{"formula": "orthorhombic lanthanum tantalate", "case": "+3% biaxial strain parallel to (100)", "xc": "hybrid DFT (HSE06)", "distance from lanthanum to the furthest atom in its first coordination sphere [angstrom]": 3.142, "out-of-plane strain ε⊥ for the (100) orientation [%]": -1.346}